Task: estimate the r2SCAN+rVV10 result for the etch step (*O)SiF3 + *Si-F → *O-*Si + SiF4(g) (SiF4 leaving, with a neighbour's F; once the site has reacted with 2 HF) on amorphous SiO2 with a surface F coverage of 4.1 nm⁻² (Si center with bond distances of 1.56, 1.57 and 1.57 Å to F and 1.60 Å to O before reaction, 1.60 Å bond cleaved, 1.45 nm² simulation cell) (remark: one edge is a state of the slab's back; one patch of a glass that a learned potential made; one site of one small amorphous model; the surface is metastable, as it has a lower form).
Answer: lowest unoccupied eigenvalue of the reacted slab, referenced to the vacuum level, with no gas-phase products present -2.38 eV